[r2SCAN meta-GGA] Si (Fd-3m), cleavage through a sheet of Ti on Si sites in the (111) plane, 1.95 Ti per nm² or 1 per 4 primitive cells of the plane, neutral cell, cut between atomic planes 2.36 Å apart (remark: not checked against measurements): rigid ΔW_sep per Ti atom (doped minus pure crystal) = -0.44 eV, σ_max of the rigid traction–separation curve = 20.5 GPa, change in peak cohesive stress (σ_max − σ_max,pure)/σ_max,pure = -7.8 %